Calculated properties

At the DFT-r2SCAN level, CoZn₂Nb (No. 123) shows a density of states N(E) averaged over approximately EF ± 0.2 eV of 0.706 states/eV per atom, a ⟨vF⟩ of 4.305 10⁵ m/s, a Voigt–Reuss–Hill shear modulus of 54.87 GPa, a VRH-averaged elastic modulus E of 148.3 GPa, an elastic constant C11 of 210.8 GPa and an elastic constant C12 of 186.6 GPa.
According to SCAN+rVV10, SnTl₄Se₈ (No. 160) ([0001] axis strained by -2.25%, remaining dimensions unchanged) has a strain energy Es of 3.330 meV atom⁻¹ and an axial stress under uniaxial loading (tensile positive) of -1.615 GPa.
According to DFT-r2SCAN, AlAgGeS₄ (No. 1) has a strong optical absorption onset E_onset at 10 μm⁻¹ of 2.809 eV, a reflectivity R(λ = 589 nm) of 22.00 %, a refractive index n (λ = 589 nm) of 2.742, a k (589 nm) of 0.243, a refractive index n (λ = 193 nm) of 2.475 and a k (193 nm) of 1.567.
At the vdW-DF-cx level, Hf₃MgN₄ (No. 221) shows a V/N of 11.3 Å^3/atom.
Measurements on SiO2 (phase not stated) find a band gap of 9.0 eV (300 K). According to DFT-HSE06, SiO2 (P1) has a theoretical E_gap of 7.57 eV.
According to r2SCAN+rVV10, Ni₅CuAg₂Ru₄ (No. 8) (ordered, space group Cm, 22% unlike pairs) has a density of states N(E) averaged over approximately EF ± 0.4 eV of 0.837 states/eV per atom, a spin polarization P close to the Fermi level of -28.26 % and a largest local magnetic moment (spin contribution) of 1.710 μB.
According to DFT (LDA), TaNa₃Se₄ (No. 121) has a bulk modulus of 24 GPa.
At the optB86b-vdW level, Mo₄Cr₂Nb₃ (No. 164) (remark: doubtful: it includes the strain energy of another functional's geometry) shows a ΔEf of 0.02 eV/atom.